Simulation summary

| formula | space group | system | method | mean distance to the closest neighbouring atom [Å] | mean distance between the scandium site and the 4 closest atoms [Å] |
|---|---|---|---|---|---|
| ScInTeS5 | P1 | on the lattice of InGaTeS5 | GGA-PBEsol | 2.400 | 2.443 |